Relaxed structures from a DFT study of the reaction Ti(N(CH3)2)2Cl2* → Ti(N(CH3)2)Cl2* + N(CH3)2* on Al-terminated Al3Ti(110) precovered with 17.1 Al per nm²

They can include metastable forms and reference structures, such as a clean host or a free molecule. Learned potentials proposed many of the starting structures, and made any amorphous part.

A slab (Al90Ti18), relaxed in rev-vdW-DF2 with the first 48 atoms held:
108
Lattice="10.842 0 0 -2.7105 12.9145 0 0 0 32.5" pbc="T T F"
Al 1.355 2.152 6
Al 4.066 2.152 6
Al 6.776 2.152 6
Al 9.487 2.152 6
Al -1.355 6.457 6
Al 1.355 6.457 6
Al 4.066 6.457 6
Al 6.776 6.457 6
Al -1.355 10.762 6
Al 1.355 10.762 6
Al 4.066 10.762 6
Al 6.776 10.762 6
Al 0 0 7.355
Ti 2.711 0 7.355
Al 5.421 0 7.355
Ti 8.132 0 7.355
Ti 0 4.305 7.355
Al 2.71 4.305 7.355
Ti 5.421 4.305 7.355
Al 8.132 4.305 7.355
Al 0 8.61 7.355
Ti 2.711 8.61 7.355
Al 5.421 8.61 7.355
Ti 8.131 8.61 7.355
Al 1.355 2.152 8.71
Al 4.066 2.152 8.71
Al 6.776 2.152 8.71
Al 9.487 2.152 8.71
Al -1.355 6.457 8.71
Al 1.355 6.457 8.71
Al 4.066 6.457 8.71
Al 6.776 6.457 8.71
Al -1.355 10.762 8.71
Al 1.355 10.762 8.71
Al 4.066 10.762 8.71
Al 6.776 10.762 8.71
Ti 0 0 10.066
Al 2.711 0 10.066
Ti 5.421 0 10.066
Al 8.132 0 10.066
Al 0 4.305 10.066
Ti 2.71 4.305 10.066
Al 5.421 4.305 10.066
Ti 8.132 4.305 10.066
Ti 0 8.61 10.066
Al 2.711 8.61 10.066
Ti 5.421 8.61 10.066
Al 8.131 8.61 10.066
Al 1.356 2.153 11.408
Al 4.066 2.153 11.41
Al 6.777 2.153 11.408
Al 9.486 2.153 11.409
Al -1.354 6.458 11.408
Al 1.355 6.458 11.409
Al 4.067 6.458 11.408
Al 6.776 6.458 11.409
Al -1.356 10.763 11.41
Al 1.356 10.762 11.408
Al 4.065 10.763 11.409
Al 6.777 10.762 11.408
Ti 2.712 0.001 12.713
Ti 8.132 0.001 12.713
Ti 0.001 4.307 12.713
Ti 5.422 4.307 12.713
Ti 2.712 8.611 12.714
Ti 8.132 8.611 12.714
Al 0.001 0.004 12.859
Al 5.422 0.004 12.859
Al 2.712 4.309 12.858
Al 8.132 4.309 12.859
Al 0.001 8.614 12.861
Al 5.422 8.614 12.86
Al 1.357 2.158 14.13
Al 4.067 2.159 14.13
Al 6.778 2.158 14.13
Al 9.488 2.159 14.13
Al -1.353 6.463 14.131
Al 1.357 6.463 14.13
Al 4.068 6.463 14.13
Al 6.777 6.464 14.13
Al -1.354 10.768 14.13
Al 1.357 10.768 14.131
Al 4.067 10.768 14.129
Al 6.777 10.768 14.131
Al 2.713 0.016 15.517
Al 8.133 0.015 15.516
Al 0.002 4.32 15.517
Al 5.423 4.32 15.517
Al 2.711 8.624 15.519
Al 8.132 8.626 15.518
Al 0.001 0.025 15.737
Al 5.423 0.024 15.736
Al 2.714 4.327 15.734
Al 8.133 4.33 15.737
Al 0.001 8.632 15.742
Al 5.422 8.634 15.739
Al 1.357 2.179 16.97
Al 4.066 2.178 16.964
Al 6.779 2.179 16.97
Al 9.486 2.179 16.964
Al -1.353 6.483 16.971
Al 1.355 6.479 16.966
Al 4.068 6.481 16.97
Al 6.775 6.484 16.965
Al -1.357 10.79 16.965
Al 1.358 10.789 16.97
Al 4.065 10.789 16.965
Al 6.779 10.79 16.971
